Computed values

According to LAK on r²SCAN geometries, an O atom (bonded to 2 Ga and 1 Zn at 1.83 to 1.94 Å) in InGaZnO4 (amorphous, low density, 4.75 g/cm³) (quenched sample no. 3, free of defects) (remark: such values missed their lab check; a learned potential made the glass) has a ¹⁷O QCC (C_Q) of 4.18 MHz.